formula & space group & theory & energy of formation [eV per atom] \\
\hline
LaBiO3 & C2/m & WC & -2.41 \\